Simulation summary

We ran r²SCAN+rVV10 on amorphous Al2O3 bearing 7.2 OH per nm², with adsorbed NbCl5 (intact molecule, surface coverage 0.90 nm^-2) (remark: not checked against measurements; one small patch, and a learned potential made the glass; the surface is metastable, as it has a lower form) and found that its electronic adsorption energy ΔE_ads, exothermic negative is -1.99 eV.
When an interstitial O2 molecule in amorphous InGaZnO4 (at a site beside a void where it rests at charge 0 as a triplet O2 molecule, with O bonded to In at 2.62 Å, and O bonded to no metal, Fermi level at the conduction band minimum, against O2 gas) is calculated with r²SCAN (remark: a learned potential made the glass; not checked against measurements, and a related check on crystals missed; without dispersion; one site in one model), the E_form, charge state 0 is 0.39 eV and the E_form, charge state -1 is -0.07 eV.
When Au substituting for Si (Au_Si) in alpha-quartz SiO2 (charge -2, spin 1/2, about C1 symmetry, nucleus: O with 2 Si at 1.61 to 1.62 Å, 3.49 Å from the atom with the most spin) is calculated with PBEsol on HSE06 geometries, the ¹⁷O A_iso is -4.39 MHz, the anisotropic ¹⁷O hyperfine coupling constant b (A∥ = a + 2b) is -0.88 MHz, the ¹⁷O nuclear quadrupole coupling e²Qq/h is -5.18 MHz and the net spin within the atom's Voronoi cell is 0.013 electrons.
We ran a collision-limit estimate on PBE0-D3(BJ) on the gas-phase reaction [Sc(OtBu)3]2 → 2 Sc(OtBu)3 (remark: not checked against measurements) and found that its log10 of the upper limit to the high-pressure-limit rate constant (s⁻¹) at 200 °C is -8.5, its log10 of the upper limit to the high-pressure-limit rate constant (s⁻¹) at 300 °C is -2.8 and its log10 of the upper limit to the high-pressure-limit rate constant (s⁻¹) at 400 °C is 1.2.
When gaseous SeHI (name: hydridoiodoselenium) is calculated with PBE0-D3(BJ)//ωB97X-D3(BJ) (remark: not checked against measurements), the vertical ionization energy is 8.83 eV, the IE_ad is 8.82 eV and the adiabatic electron affinity Eea is 1.96 eV.
We ran HSE06 on interstitial H near the interface of nitrided SiO2 on 4H-SiC(11-20) (1.5 Å into the amorphous SiO2 from interface 2, bonded to 1 N at charge +1, bonded to 1 Si at charge -1) (remark: one site in one model; one charge is only metastable; the defect moves or rebonds away from this site; its depth differs with its charge; this method missed its lab check; includes rebonding) and found that its vertical charge transition level (charge 0 to +1) above the valence-band maximum of 4H-SiC is 0.78 eV, its energy gained by relaxing the defect in charge state +1 from the geometry of charge state 0 is 2.76 eV and its mass-weighted atomic displacement on charge capture or emission, ΔQ (+1/0) is 2.7 amu^½ Å.
When the loss of one Br atom from adsorbed ScBr2 to the Al/Sc-terminated Al3Sc(111) surface, leaving ScBr* and Br* is calculated with RPBE//rev-vdW-DF2 (remark: this method puts whole depositions too far uphill), the reaction energy relative to isolated adsorbed species, without coadsorbate interactions is 0.88 eV.
We ran LAK on r²SCAN geometries on the O atom (of those within 4 Å) whose 1s level changes most at interstitial H (charge -1) in amorphous In-Zn mixed oxide with a molar In-to-Zn ratio of 2:1 (remark: such values missed their lab check; a learned potential made the glass; some sites aren't minima in HSE06; most sites probably have a lower form) and found that its mean absolute nuclear quadrupole coupling constant C_Q of oxygen-17 across 8 sites is 3.32 MHz, its lower end of the range of ¹⁷O C_Q magnitudes across 8 sites is 1.36 MHz, its largest absolute ¹⁷O quadrupole coupling constant C_Q among 8 sites is 5.00 MHz and its site-to-site variation in the absolute ¹⁷O quadrupole coupling constant C_Q (1σ, 8 sites) is 1.33 MHz.